Calculated properties

Within r2SCAN meta-GGA, the (21-31) surface of ScZrFeAl3 in R3m is found to have a surface energy of 1.81 J/m².
Within r2SCAN meta-GGA, PdFe3Zr2 in #166 is found to have a volume of 15.5 Å³ per atom.
CuLaO2 in #194 was studied in GGA-PBEsol, where its formation energy equals -2.31 eV per atom.
Within r²SCAN+rVV10, 1T-TiS2 in P-3m1 is found to have a net magnetic moment of 0.00 μB per atom.
Within RPBE, AuCu5CsP2 in #123 (compare: mixture) is found to have a volume in RPBE of 20.45 Å³ per atom and a formation energy in RPBE of -0.185 eV per atom.
Within r²SCAN+D4, the (10-10) surface of Ga2GeS2 in #164 is found to have a surface energy of 0.83 J/m².
Within r2SCAN meta-GGA, Au2Cu3Y in #160 is found to have a formation energy of -0.41 eV per atom.
The (101) surface of Au6Ba5 in #65 was studied in r2SCAN meta-GGA, where its surface energy equals 0.49 J/m².
Within r2SCAN meta-GGA, InAl2P3 in Cc is found to have a density of 3.29 g/cm³, an energy above competing phases of 3 meV/atom and a cohesive energy of 3.92 eV/atom.
TiRb2Cl4 in #15 was studied in r²SCAN+U, where its density equals 2.86 g/cm³ and its energy above competing phases equals 8 meV/atom.
PtW in #51 was studied in OFR2, where its formation energy equals -0.25 eV per atom.
Within r2SCAN meta-GGA, Al32AsP31 in #6 is found to have a formation energy of -0.71 eV per atom.
Within r2SCAN meta-GGA, LiB2PN4 in #121 is found to have a net magnetic moment of 0.00 μB per atom.
La4BaAs2Se2S in #139 was studied in r²SCAN+rVV10, where its formation energy equals -2.14 eV per atom.
Within HSE06+D3, TlIn3O8H8F4 in #2 is found to have a formation energy of -1.51 eV per atom.
InHg2LiTe4 in #121 (face: (0 0 1)) was studied in r²SCAN+rVV10, where its mean surface energy of the equilibrium shape equals 0.31 J/m², its share of the equilibrium shape on its main form of face equals 34 %, its flatness of the equilibrium shape equals 1.37, its elongation of the equilibrium shape equals 1, its sphericity of the equilibrium shape equals 0.90 and its formation energy of a 5 nm particle equals -0.364 eV per atom.
Be27PoS26 in #160 was studied in r2SCAN meta-GGA, where its formation energy equals -1.11 eV per atom.
Within r2SCAN meta-GGA, Cd2Pb2SrS3F4 in #5 is found to have a formation energy of -2.05 eV per atom.
AuPdCa2 in #38 was studied in r2SCAN meta-GGA, where its formation energy equals -0.79 eV per atom.
Within r²SCAN+rVV10, HoVO4 in I41/amd is found to have a mean electron effective mass of 1.21 electron masses.
BeZn4S5 in #119 was studied in r²SCAN, averaged at 300 K, over all directions, where its mean hole mass equals 0.72 mₑ.
Pt2Ir6B8I in #12 was studied in r2SCAN meta-GGA, where its net magnetic moment equals 0.00 μB per atom.
famatinite Ga3InAs4 was studied in r²SCAN+rVV10, where its density equals 5.44 g/cm³, its energy above competing phases equals 12 meV/atom and its cohesive energy equals 3.41 eV/atom.
Within r2SCAN meta-GGA, the (110) surface of YNbRu2 in Fm-3m is found to have a work function of 3.72 eV.
strontium peroxide in #33 was studied in HSE06 hybrid DFT, where its calculated band gap equals 5.53 eV.
The (211) surface of A15 AuZr3 was studied in r2SCAN meta-GGA, where its surface energy equals 1.83 J/m².
Within HSE06 hybrid DFT, Al2CdMg2BaGe2O10F2 in #5 is found to have a calculated band gap of 4.97 eV.
Within r2SCAN meta-GGA, CoNi3Si8 in Pm-3m is found to have a density of 4.98 g/cm³, an energy above competing phases of -18 meV/atom, a cohesive energy of 5.06 eV/atom and a states at Fermi level of 0.14 per eV per atom.
AlIrOs3Si3 in #166 was studied in r2SCAN meta-GGA, where its volume equals 12.8 Å³ per atom.
Within r²SCAN+rVV10, Bi2Ba7KSbTe3 in #1 is found to have a net magnetic moment of 0.00 μB per atom.
AlAgF6 in #148 was studied in r2SCAN meta-GGA, where its formation energy equals -2.46 eV per atom.
Within r²SCAN+rVV10, Pr2TeSe2 in #122 is found to have a formation energy of -2.01 eV per atom.